Computed values

* clean (101) face of TiO2 in the anatase structure, surface Ti atom (bonded to 4 O, and to 2 F of the adsorbate; 0.8 Å below the adsorbate-free surface's top heavy atom) beside reacted NF3 (split into NO (with O from the slab, with no bond to the surface) and 3 × F (on Ti)), coverage = 0.86/nm2: r2SCAN on r2SCAN+rVV10 geometries (remark: other products may be lower) Bader charge of Ti (ground state) 2.35 e, Bader charge of Ti (with the core hole, counting its charge) 2.15 e